DFT results

1. wurtzite BeO (P63mc), Si on Be's site, neutral, 1e20 defects/cm³, 300 K, relaxation-time approximation: HSE06 (partly with r²SCAN force constants) + T-matrix and Boltzmann transport (remark: the same calculation in r2SCAN missed its lab check) phonon frequency (below which 50% of the heat is carried) 10 THz, phonon mean free path (below which 50% of the heat is carried) 31 nm
2. MgO (Fm-3m), As on O's site, charge +1, 2 unpaired electrons, no free-carrier scattering, 1e20 defects/cm³, 300 K, relaxation-time approximation: r²SCAN + T-matrix and Boltzmann transport (remark: this method missed its lab check on dopants that give free carriers; the defect's scattering is probably a little low; leaves out scattering by the defect's spin or reorientation) phonon frequency (below which 50% of the heat is carried) 5.7 THz, phonon mean free path (below which 50% of the heat is carried) 24 nm
3. cubic In2O3, substitutional Mg impurity at the In site, 1 × 10²⁰ cm⁻³ defects in the +1 charge state on C2 indium sites, relaxation time approximation at 300 K, excluding phonon scattering by free carriers: PBEsol (partly with r²SCAN force constants) + T-matrix and Boltzmann transport (remark: the same calculation in r2SCAN missed its lab check on dopants that give free carriers; the defect's scattering is probably a little low) phonon frequency (below which 50% of the heat is carried) 1.3 THz, phonon mean free path (below which 50% of the heat is carried) 120 nm
4. monoclinic HfO2, substitutional C impurity at the Hf site, defect charge -4, off-center C resembling an interstitial next to a vacancy, scattering by free carriers excluded, 1e20 defects per cm³, at 300 K within the RTA: r²SCAN + T-matrix and Boltzmann transport (remark: this method missed its lab check on dopants that give free carriers; the defect's scattering is probably a little low; the host's anharmonic force constants fit less well than usual) phonon frequency (below which 50% of the heat is carried) 2.0 THz, phonon mean free path (below which 50% of the heat is carried) 27 nm
5. ZnInGaO4 (#160), substitutional Li impurity at the Zn site, ordered host, 1×10²⁰ defects per cm³ in charge state -1, at 300 K, within the RTA, excluding free-carrier scattering: HSE06 (partly with r²SCAN force constants) + T-matrix and Boltzmann transport (remark: the same calculation in r2SCAN missed its lab check on dopants that give free carriers; the defect's scattering is probably a little low; the real, disordered material conducts heat much less well) phonon frequency (below which 50% of the heat is carried) 1.7 THz, phonon mean free path (below which 50% of the heat is carried) 210 nm
6. zinc-blende GaAs (F-43m), interstitial N, charge -1, no free-carrier scattering, 1e20 defects/cm³, 300 K, relaxation-time approximation: HSE06 (partly with r²SCAN force constants) + T-matrix and Boltzmann transport (remark: the same calculation in r2SCAN missed its lab check on dopants that give free carriers; the defect's scattering is probably a little low; from a small supercell, whose images affect the defect strongly; rough, as an atom is too loosely held to be harmonic) phonon frequency (below which 50% of the heat is carried) 2.2 THz, phonon mean free path (below which 50% of the heat is carried) 76 nm
7. 3C-SiC (F-43m), interstitial Ta, charge +3, no free-carrier scattering, 1e20 defects/cm³, 300 K, relaxation-time approximation: r²SCAN + T-matrix and Boltzmann transport (remark: this method missed its lab check on dopants that give free carriers; the defect's scattering is probably a little low; may not be converged in the phonon mesh) phonon frequency (below which 50% of the heat is carried) 1.9 THz, phonon mean free path (below which 50% of the heat is carried) 760 nm
8. diamond cubic Si (Fd-3m), Nb on Si's site, charge +1, Nb relaxed off the site, no free-carrier scattering, 1e20 defects/cm³, 300 K, relaxation-time approximation: PBEsol (partly with r²SCAN force constants) + T-matrix and Boltzmann transport (remark: the same calculation in r2SCAN missed its lab check on dopants that give free carriers; from a small supercell, whose images affect the defect strongly) phonon frequency (below which 50% of the heat is carried) 1.2 THz, phonon mean free path (below which 50% of the heat is carried) 2200 nm
9. zinc-blende BP (#216), substitutional Al impurity at the B site, defect charge q = 0, n_def = 1 × 10^20 cm^-3, T = 300 K, RTA solution: HSE06 (partly with r²SCAN force constants) + T-matrix and Boltzmann transport (remark: the same calculation in r2SCAN missed its lab check) phonon frequency (below which 50% of the heat is carried) 3.6 THz, phonon mean free path (below which 50% of the heat is carried) 930 nm
10. InP, Al interstitial, defects of charge +3 at 1×10²⁰ cm⁻³, 300 K, single-mode relaxation time approximation, no scattering by free electrons or holes: PBEsol (partly with r²SCAN force constants) + T-matrix and Boltzmann transport (remark: the same calculation in r2SCAN missed its lab check on dopants that give free carriers; the defect's scattering is probably a little low) phonon frequency (below which 50% of the heat is carried) 0.90 THz, phonon mean free path (below which 50% of the heat is carried) 670 nm
11. β-Si3N4 (P63/m), As on N's site, 6h N site, neutral, As relaxed off the site, 1e20 defects/cm³, 300 K, relaxation-time approximation: HSE06 (partly with r²SCAN force constants) + T-matrix and Boltzmann transport (remark: the same calculation in r2SCAN missed its lab check; may not be converged in the phonon mesh; this method makes the pure crystal's conductivity far too high) phonon frequency (below which 50% of the heat is carried) 3.2 THz, phonon mean free path (below which 50% of the heat is carried) 140 nm
12. α-Al2O3 (R-3c), Sb on Al's site, charge -2, Sb relaxed off the site, no free-carrier scattering, 1e20 defects/cm³, 300 K, relaxation-time approximation: HSE06 (partly with r²SCAN force constants) + T-matrix and Boltzmann transport (remark: the same calculation in r2SCAN missed its lab check on dopants that give free carriers; the defect's scattering is probably a little low; may not be converged in the phonon mesh; the change in the bonds probably reaches beyond the atoms calculated) phonon frequency (below which 50% of the heat is carried) 4.0 THz, phonon mean free path (below which 50% of the heat is carried) 34 nm
13. rutile SnO2 (P42/mnm), Na on Sn's site, charge -3, no free-carrier scattering, 1e20 defects/cm³, 300 K, relaxation-time approximation: PBEsol (partly with r²SCAN force constants) + T-matrix and Boltzmann transport (remark: the same calculation in r2SCAN missed its lab check on dopants that give free carriers; the defect's scattering is probably a little low; the change in the bonds probably reaches beyond the atoms calculated) phonon frequency (below which 50% of the heat is carried) 2.4 THz, phonon mean free path (below which 50% of the heat is carried) 68 nm
14. zinc-blende GaSb (F-43m), Al on Ga's site, neutral, 1e20 defects/cm³, 300 K, relaxation-time approximation: HSE06 (partly with r²SCAN force constants) + T-matrix and Boltzmann transport (remark: the same calculation in r2SCAN missed its lab check) phonon frequency (below which 50% of the heat is carried) 1.2 THz, phonon mean free path (below which 50% of the heat is carried) 640 nm
15. cubic BAs (#216), substitutional Se impurity at the As site, defects of charge +1 at 1×10²⁰ cm⁻³, 300 K, single-mode relaxation time approximation, no scattering by free electrons or holes: PBEsol (partly with r²SCAN force constants) + T-matrix and Boltzmann transport (remark: the same calculation in r2SCAN missed its lab check on dopants that give free carriers) phonon frequency (below which 50% of the heat is carried) 5.1 THz, phonon mean free path (below which 50% of the heat is carried) 570 nm
16. AlAs, substitutional Se impurity at the As site, defects of charge +1 at 1×10²⁰ cm⁻³, 300 K, single-mode relaxation time approximation, no scattering by free electrons or holes: r²SCAN + T-matrix and Boltzmann transport (remark: this method missed its lab check on dopants that give free carriers; the defect's scattering is probably a little low; the change in the bonds probably reaches beyond the atoms calculated) phonon frequency (below which 50% of the heat is carried) 2.4 THz, phonon mean free path (below which 50% of the heat is carried) 330 nm
17. AlSb, substitutional Mg impurity at the Al site, defects of charge -1 at 1×10²⁰ cm⁻³, 300 K, single-mode relaxation time approximation, no scattering by free electrons or holes: HSE06 (partly with r²SCAN force constants) + T-matrix and Boltzmann transport (remark: the same calculation in r2SCAN missed its lab check on dopants that give free carriers; the defect's scattering is probably a little low) phonon frequency (below which 50% of the heat is carried) 1.4 THz, phonon mean free path (below which 50% of the heat is carried) 270 nm
18. GaP, substitutional Hf impurity at the Ga site, defects of charge +1 at 1×10²⁰ cm⁻³, 300 K, single-mode relaxation time approximation, no scattering by free electrons or holes: r²SCAN + T-matrix and Boltzmann transport (remark: this method missed its lab check on dopants that give free carriers; the defect's scattering is probably a little low) phonon frequency (below which 50% of the heat is carried) 1.3 THz, phonon mean free path (below which 50% of the heat is carried) 400 nm
19. InAs, substitutional Fe impurity at the In site, RTA at 300 K, 1×10^20 uncharged defects per cm³, each with 5 unpaired electrons: PBEsol (partly with r²SCAN force constants) + T-matrix and Boltzmann transport (remark: the same calculation in r2SCAN missed its lab check; leaves out scattering by the defect's spin or reorientation; the host's gap nearly or wholly closes in this functional) phonon frequency (below which 50% of the heat is carried) 0.94 THz, phonon mean free path (below which 50% of the heat is carried) 330 nm
20. Ge, B substitutional, defects of charge -1 at 1×10²⁰ cm⁻³, 300 K, single-mode relaxation time approximation, no scattering by free electrons or holes: HSE06 (partly with r²SCAN force constants) + T-matrix and Boltzmann transport (remark: the same calculation in r2SCAN missed its lab check on dopants that give free carriers; from a small supercell, whose images affect the defect strongly) phonon frequency (below which 50% of the heat is carried) 1.3 THz, phonon mean free path (below which 50% of the heat is carried) 740 nm
21. beta-Ga2O3 (#12), substitutional C impurity at the O site, threefold (two tetrahedral Ga neighbors) O site, charge +4, C relaxed off the site, like an interstitial beside a vacancy, no free-carrier scattering, 1e20 defects/cm³, 300 K, relaxation-time approximation: r²SCAN + T-matrix and Boltzmann transport (remark: this method missed its lab check on dopants that give free carriers; the defect's scattering is probably a little low; rough, as a distortion around the defect is nearly unstable) phonon frequency (below which 50% of the heat is carried) 1.7 THz, phonon mean free path (below which 50% of the heat is carried) 50 nm
22. cubic diamond (C), N interstitial, defects of charge +1 at 1×10²⁰ cm⁻³, 300 K, single-mode relaxation time approximation, no scattering by free electrons or holes: r²SCAN + T-matrix and Boltzmann transport (remark: this method missed its lab check on dopants that give free carriers) phonon frequency (below which 50% of the heat is carried) 6.1 THz, phonon mean free path (below which 50% of the heat is carried) 380 nm
23. AlN, substitutional Na impurity at the Al site, defects of charge -2 at 1×10²⁰ cm⁻³, 300 K, single-mode relaxation time approximation, no scattering by free electrons or holes: r²SCAN + T-matrix and Boltzmann transport (remark: this method missed its lab check on dopants that give free carriers; the defect's scattering is probably a little low) phonon frequency (below which 50% of the heat is carried) 3.3 THz, phonon mean free path (below which 50% of the heat is carried) 570 nm
24. wurtzite GaN (P63mc), Ca on Ga's site, charge -1, no free-carrier scattering, 1e20 defects/cm³, 300 K, relaxation-time approximation: r²SCAN + T-matrix and Boltzmann transport (remark: this method missed its lab check on dopants that give free carriers; the defect's scattering is probably a little low) phonon frequency (below which 50% of the heat is carried) 2.5 THz, phonon mean free path (below which 50% of the heat is carried) 320 nm
25. wurtzite InN (P63mc), As on In's site, charge +2, no free-carrier scattering, 1e20 defects/cm³, 300 K, relaxation-time approximation: r²SCAN + T-matrix and Boltzmann transport (remark: this method missed its lab check on dopants that give free carriers; the defect's scattering is probably a little low) phonon frequency (below which 50% of the heat is carried) 1.6 THz, phonon mean free path (below which 50% of the heat is carried) 440 nm
26. zinc-blende GeSi (F-43m), Zn on Si's site, ordered model, charge -2, no free-carrier scattering, 1e20 defects/cm³, 300 K, relaxation-time approximation: r²SCAN + T-matrix and Boltzmann transport (remark: this method missed its lab check on dopants that give free carriers; the real, disordered material conducts heat much less well) phonon frequency (below which 50% of the heat is carried) 1.6 THz, phonon mean free path (below which 50% of the heat is carried) 820 nm
27. cubic BN, substitutional C impurity at the B site, RTA solution at 300 K, charge-neutral centers with 1 unpaired electron, N_def = 1×10^20 cm^-3: PBEsol (partly with r²SCAN force constants) + T-matrix and Boltzmann transport (remark: the same calculation in r2SCAN missed its lab check; leaves out scattering by the defect's spin or reorientation) phonon frequency (below which 50% of the heat is carried) 8.6 THz, phonon mean free path (below which 50% of the heat is carried) 360 nm